{"compound": "ZrO2(-111) (monoclinic, hydroxylated, bridging OH at 4.5 nm⁻²)", "system": "surface Zr atom (bonded to 6 O, and to C of the adsorbate; 1.6 Å below the adsorbate-free surface's top heavy atom) beside intact adsorbed Pt(MeCp)Me3, surface coverage 0.75 nm⁻²", "method": "PBEsol ΔSCF on r²SCAN+rVV10 geometries", "remark": "its lab check passed, but had no case like this; less sure for a transition metal in a compound", "XPS chemical shift of Zr 3d5/2 from the substrate component [eV]": -0.28}